[r²SCAN] MnNi2InN (manganese nickel indium nitride) (P-3m1, No. 164): magnetic moment = 0.0 μB/atom
[r2SCAN+rVV10] ordered Hg0.5Cd0.5Te0.2Se0.2S0.6 (I-4, No. 82): magnetic moment = 0.0 μB/atom
[HSE06+D3] PO2 (Pnma): magnetic moment = 0.0 μB/atom
[r2SCAN+rVV10] CaAuAlF10 (P3): magnetic moment = 0.0 μB/atom